First-principles data

Crystal  Space group  Method  Electron m* at 14° relative to the a axis [m0]  Conduction-band effective mass normal to that direction [m0]
ordered RbBr0.4Cl0.6  C2/m  r2SCAN+rVV10  0.46  0.42